Simulation summary

Formula & Space group & Case & Functional & Remark & Result \\
\hline
amorphous In-Zn oxide (In:Zn = 2:1) & - & Zn atom (with a share of the trapped electrons; neighbours O at 2.01, 2.04 and 2.09 Å; nearest metal In at 2.84 Å; 1.75 Å from the defect) at an O vacancy holding one H (charge -1; as H on metal; the missing O was bonded to 2 In and 2 Zn; nearest metals Zn at 1.8 Å, In at 1.8 Å, Zn at 2.3 Å, In at 2.3 Å and Zn at 3.3 Å) & LAK ΔSCF on r2SCAN geometries & not checked against measurements; a learned potential made the glass; the structure isn't a minimum in HSE06; it may ionize in a larger cell; metals trap two of the electrons, and in HSE06 such forms are almost never as stable as charge +1; without the cell's charged background, about 0.2 eV higher per unit of positive charge & Zn 2p binding energy relative to the average for zinc in the defect-free film -0.20 eV \\
a-SiO$_2$ with OH:Si = 1:6 (Si$_{36}$O$_{75}$H$_6$ cell) & - & reaction Si-O + H2S → Si-SH + H-O of one molecule with one Si-O bond, scission of a representative 1.59 Å bond, with 4 O around the attacked silicon and 2 Si subtending 172° at the leaving oxygen & rev-vdW-DF2 on r2SCAN+rVV10 geometries & barely checked against measurements; the glass is a bond-switching model; probably about 0.2 eV too low, to judge by coupled cluster on molecules; the attacked bond doesn't fully break & transition-state energy relative to the gas-phase molecule and pristine glass 2.13 eV; activation barrier ΔE‡ referenced to the molecule's most stable precursor state at the bond 1.80 eV \\
hydroxylated β-Ga2O3(010), with 5.8 terminal OH and 5.8 bridging OH per nm² & - & surface Ga atom (bonded to 4 O, and to O of the adsorbate; 1.9 Å below the adsorbate-free surface's top heavy atom) beside the adsorbed product of the step OH* + EtOH → OEt* + H2O, coverage 0.73 per nm² & r2SCAN+rVV10 & the product may have lower forms & minimum bond distance r$_{min}$(Ga–O) 1.87 Å; distance from Ga to its farthest bonded O neighbor 2.07 Å; bond length between surface Ga and adsorbate O 1.86 Å \\
(Mg, W) co-doped monoclinic HfO$_2$ (P21/c) with 6.25% Mg and 6.25% W on the cation sites & - & stress-free, Hf$_{28}$Mg$_2$W$_2$O$_{64}$ SQS supercell, one configuration & HSE06 on r2SCAN+rVV10 geometries & not checked against measurements & energy difference from the polar Pca2_1 phase, E − E(Pca2_1) -62.5 meV per formula unit \\
adsorbate-free cubic-phase TaN(100) with structural distortion & - & Mo atom (bonded to 5 Cl, and to N and 2 Ta of the surface) of intact adsorbed MoCl5, surface coverage 0.65 nm⁻² & PBEsol ΔSCF on r2SCAN+rVV10 geometries & not checked against measurements; the thin slab distorts; the surface is metastable, as it has a lower form; may be in another magnetic state; the slab is probably too thin, so it may be 0.4 eV off; less sure for a transition metal in a compound & Mo 3d5/2 core-level shift vs. Mo bonded to 6 C in gaseous molybdenum hexacarbonyl (adsorbate-free surface work function added) -2.98 eV \\
cubic scandium oxide & Ia$\bar{3}$ & Ir substitutional on Sc (IrSc), Wyckoff 8a site with 6 O neighbours, mean distance 2.12 Å, chemical potentials set to the elemental phases & r2SCAN with HSE06 band edges & not checked against measurements & E$_{form}$ (E$_F$ at midgap) 8.40 eV; stable charge state q at midgap E$_F$ 0.00 e \\
bare bixbyite Y2O3(111) & - & surface O atom (bonded to H and 3 Y; 0.2 Å above the adsorbate-free surface's top heavy atom) beside reacted HCOOH (split into CHO2 (on Y) and H (on O)), coverage 0.52 per nm² & PBEsol ΔSCF on r2SCAN+rVV10 geometries & its lab check passed, but had no case like this; other products may be lower & binding energy E$_b$ of the oxygen 1s level with respect to the vacuum level of the surface without adsorbates (calibrated to one measured line) 536.57 eV; O 1s core-level shift with respect to the substrate line 2.52 eV \\
aqueous reaction ZrF$_3$-OSi(OH)$_3$ + H$_3$PO$_4$ (Zr–O cleavage, Zr silicate cluster model) & - & plus 3 explicit H2O, etchant conc. 1 M, route beginning with attachment of the incoming group to the metal & ωB97M-V/C-PCM//B3LYP-D4 & this method missed its lab check; the metal has fewer neighbors than in many solids, so may react far more easily than its film; the metal may hold too few waters; ωB97M-V's barriers on metals are below measured ones; forms with a further bridge, which can be much lower, were left out & Gibbs energy of activation at 25 °C taken as the largest increase from the reactants or any preceding minimum 34.3 kJ/mol; decadic logarithm of the Eyring–Polanyi rate per bond in s⁻¹ at 25 °C with etchant at 1 mol dm⁻³ 6.8 \\
clean Pd(111) single-crystal surface & - & ordered monolayer of the thiol C10H5F17S (R-SH → RS* + ½ H2, R = 1H,1H,2H,2H-perfluorodecyl), 3.05 molecules per square nanometre, with 1 in the computational cell & rev-vdW-DF2 & this kind of calculation missed its lab check; r2SCAN+rVV10's magnetism here may be an artefact; such tilts were far too large & chain tilt with respect to the substrate normal 46 deg \\
uncovered (111) face of aluminum & - & band of the Al-Cl stretch of Cl bonded to Al (one mode per cell) at the reacting site after the step MoCl4* → MoCl3* + Cl* (earlier: MoCl5 dissociates at its bond to Cl), cell area 1.1 nm² & rev-vdW-DF2 & the product may have lower forms & mean internuclear distance r of the bonds taking part in the stretch 2.128 Å \\
sinoite (disilicon dinitride oxide) & - & P–P complex (PSi–PSi), charge -1, spin 1/2, about C1 symmetry, nucleus: O with 1 P at 1.62 Å and 1 Si at 1.64 Å, 1.62 Å from the atom with the most spin & PBEsol on HSE06 geometries & this charge is never the stable one & ¹⁷O A$_{iso}$ -9.03 MHz; anisotropic part b of the ¹⁷O hyperfine interaction (A∥ = a$_{iso}$ + 2b) -13.7 MHz; eQV_zz/h at the ¹⁷O nucleus -5.15 MHz; spin-up minus spin-down electron count in the atom's Voronoi cell 0.091 electrons \\
isolated neutral Os–Hg atom pair & - & lowest electronic state found, head-on collision, vs. center-of-mass energy & scalar-relativistic LDA & not checked against measurements; lacks spin-orbit coupling, which matters here & internuclear separation at closest approach for E = 1 eV 2.134 Å; internuclear separation at closest approach for E = 3 eV 1.998 Å; internuclear separation at closest approach for E = 10 eV 1.791 Å; internuclear separation at closest approach for E = 30 eV 1.548 Å; internuclear separation at closest approach for E = 100 eV 1.268 Å \\